{"compound": "bare Al(111) surface", "system": "F atom (bonded to C; F-C 1.38 Å; one of 4 alike) of intact adsorbed hexafluorobutadiene, adsorption density 0.91 nm⁻²", "method": "RPBE ΔSCF on r2SCAN+rVV10 geometries", "remark": "not checked against measurements; at best metastable, as a reacted form is lower", "core-level F 1s binding-energy shift (relative to F bonded to C in gaseous C4F6, F-C 1.31 Å, after adding the adsorbate-free surface's work function) [eV]": -4.80}